First-principles data

compound; space group; method; result
orthorhombic C10H16B2Cl6P2; Cmc2_1; r2SCAN+rVV10; "mean Bader basin volume (C) 12.4 Å³; mean Bader basin volume (H) 6.5 Å³; mean Bader basin volume (B) 3.4 Å³; mean Bader basin volume (P) 9.7 Å³; mean Bader basin volume (Cl) 32.2 Å³"
cubic Ag3Sn5P6; I-43m; DFT (r2SCAN); "mean Bader basin volume (Ag) 20.1 Å³; mean Bader basin volume (Sn) 22.9 Å³; mean Bader basin volume (P) 25.2 Å³"
monoclinic ScNb5Ru6; P2/m; DFT (r2SCAN); "mean Bader basin volume (Sc) 9.2 Å³; mean Bader basin volume (Nb) 13.5 Å³; mean Bader basin volume (Ru) 18.8 Å³"
tetragonal Zn5Ga; P4/mmm; DFT (r2SCAN); "mean Bader basin volume (Zn) 14.4 Å³; mean Bader basin volume (Ga) 16.9 Å³"
Co2MnGe; P4/mmm; DFT (r2SCAN); "mean Bader basin volume (Co) 11.6 Å³; mean Bader basin volume (Mn) 10.2 Å³; mean Bader basin volume (Ge) 13.1 Å³"
tetragonal VFe6Ge; P4/mmm; DFT (r2SCAN); "mean Bader basin volume (V) 10.0 Å³; mean Bader basin volume (Fe) 11.9 Å³; mean Bader basin volume (Ge) 14.7 Å³"
tetragonal Sr5Al3F19; I4/m; DFT (r2SCAN); "mean Bader basin volume (Sr) 16.6 Å³; mean Bader basin volume (Al) 3.0 Å³; mean Bader basin volume (F) 13.7 Å³"
orthorhombic Na3Lu(CO3)3; Ama2; DFT (r2SCAN); "mean Bader basin volume (Na) 8.0 Å³; mean Bader basin volume (Lu) 11.6 Å³; mean Bader basin volume (C) 3.3 Å³; mean Bader basin volume (O) 14.8 Å³"
monoclinic Tl2Sc2ZrSe6; C2/m; r2SCAN+rVV10; "mean Bader basin volume (Tl) 30.6 Å³; mean Bader basin volume (Sc) 10.7 Å³; mean Bader basin volume (Zr) 13.4 Å³; mean Bader basin volume (Se) 33.2 Å³"
orthorhombic K2HgSn; Cmcm; DFT (r2SCAN); "mean Bader basin volume (K) 26.3 Å³; mean Bader basin volume (Hg) 42.7 Å³; mean Bader basin volume (Sn) 55.3 Å³"
Mg3Ni2Ga; Fd-3m; DFT (r2SCAN); "mean Bader basin volume (Mg) 7.4 Å³; mean Bader basin volume (Ni) 26.7 Å³; mean Bader basin volume (Ga) 17.4 Å³"
hexagonal FrNiI3; P6_3/mmc; r2SCAN+U+rVV10; "mean Bader basin volume (Fr) 43.4 Å³; mean Bader basin volume (Ni) 12.5 Å³; mean Bader basin volume (I) 44.3 Å³"
monoclinic Mn2CoGaN; C2/m; DFT (r2SCAN); "mean Bader basin volume (Mn) 10.8 Å³; mean Bader basin volume (Co) 11.6 Å³; mean Bader basin volume (Ga) 16.7 Å³; mean Bader basin volume (N) 8.9 Å³"
rhombohedral Ta2Nb5; R-3m; DFT (r2SCAN); "mean Bader basin volume (Ta) 18.9 Å³; mean Bader basin volume (Nb) 17.7 Å³"
monoclinic LiPb2BiSe4; P2/m; r2SCAN+rVV10; "mean Bader basin volume (Li) 4.2 Å³; mean Bader basin volume (Pb) 25.1 Å³; mean Bader basin volume (Bi) 23.7 Å³; mean Bader basin volume (Se) 33.3 Å³"
rhombohedral Sr2ScWO6; R-3; r2SCAN+U; "mean Bader basin volume (Sr) 16.0 Å³; mean Bader basin volume (Sc) 8.1 Å³; mean Bader basin volume (W) 9.4 Å³; mean Bader basin volume (O) 13.3 Å³"